Computed values

LDA predicts that a neutral Sn-on-Ge antisite in GeSiCSn (R3m) (under -2% of biaxial strain in the (0001) plane (on the ordered crystal's own axes), 28-atom cell) has a density of states within about 0.4 eV of the Fermi level of 0.107 states/eV per atom.

PBEsol gives a neutral Cr vacancy in CrMnO4 (Cmmm) (24-atom cell) a density of states within about 0.4 eV of the Fermi level of 0.421 states/eV per atom, a spin polarisation near the Fermi level of -25.01 %, a net spin moment of the cell of 7.88 μB and a largest spin moment on one atom of 2.247 μB.

LDA predicts that Zn-site Cd in B2 ZnMn (Pm-3m) (1 in 16) has a density of states within about 0.4 eV of the Fermi level of 0.691 states/eV per atom, a net spin moment of the cell of 0.000 μB and a largest spin moment on one atom of 3.416 μB.

PBE predicts that C-site O in Nb2SC MAX phase (1 in 8) has a density of states within about 0.4 eV of the Fermi level of 0.475 states/eV per atom.

PBE predicts that Ga2PSb (P3m1) has a density of states within about 0.4 eV of the Fermi level of 0.080 states/eV per atom.

LAK gives Nb-site Zr (site 3 of 4) in ordered NbAs0.25P0.75 (Pmm2) (under -2% of biaxial strain in the (001) plane ({001} on the underlying tetragonal axes), 25% Zr) a density of states within about 0.4 eV of the Fermi level of 0.497 states/eV per atom.

LDA predicts that a neutral N vacancy in molybdenum mononitride (P63/mmc) (under -0.8% of biaxial strain in the (0001) plane, 32-atom cell) has a density of states within about 0.4 eV of the Fermi level of 0.412 states/eV per atom.

revPBE predicts that NbZrHfGeO8 (Pm) has a density of states within about 0.4 eV of the Fermi level of 0.218 states/eV per atom.